Simulation summary

r²SCAN predicts that Nb2RhPd6 (C2/m) has an absorptive part ε2 of the interband dielectric function averaged from 800 to 2500 nm of 51.